First-principles data

rev-vdW-DF2 predicts that CH2CHCHC on the (100) surface of iridium has a shortest bond from adsorbate C to surface Ir of 2.00 Å, a longest C-C bond length within the adsorbate of 1.51 Å and a C-H bond length within the adsorbate of 1.10 Å.